Compound & System & Theory & Remark & Segregation energy from an interstitial site in bulk TiSi2 (negative if bound) (most stable site) [eV] \\
\hline
interstitial B at the (131) twin boundary in C54 TiSi2 & one solute atom per 0.73 nm², with a the shortest axis and c the longest & DFT (r2SCAN) & not checked against measurements & -0.32 \\